Calculated properties

Q: What does r2SCAN+rVV10 give for C18H16N14O2Zn (space group P-1)?
A: The bulk over shear modulus is 3.05, the longitudinal sound speed is 4.83 km/s, the transverse sound speed is 2.31 km/s, the mean sound speed is 2.59 km/s, the Debye temperature is 369 K and the minimum lattice thermal conductivity is 1.2 W/(m K).